Calculated properties

PET-OMat-S (machine-learned potential) run on Nb16CuPt in #65, +2.4% isotropic strain within the (010) plane finished: mean atomic volume = 18.1 Å3/atom
OFR2 run on Mn2Cu9Sb in P4/mmm, at 1.5 GPa finished: mean atomic volume = 12.7 Å3/atom
PBEsol run on Pt2Ge3Si in #39 finished: mean atomic volume = 16.9 Å3/atom
PBEsol run on Pt7Pd in #225, +0.75% isotropic strain within the (001) plane finished: mean atomic volume = 15.0 Å3/atom
MACE-MPA-0 (machine-learned potential) run on LaAu2ZnIn in #129 (remark: doubtful: it relaxed to a cell whose proportions differ from the given one's by over 8%) finished: mean atomic volume = 23.2 Å3/atom
PBEsol run on Rh2Pt4In7Sn in #6, -0.8% [100] uniaxial strain finished: mean atomic volume = 20.5 Å3/atom
rigid-ion Morse (force field) run on Al4SiO8 in #12, -2.4% isotropic strain within the (001) plane finished: mean atomic volume = 9.0 Å3/atom
HSE06 run on CaPdBN in P4/nmm, +3% biaxial strain in the (110) plane finished: mean atomic volume = 14.2 Å3/atom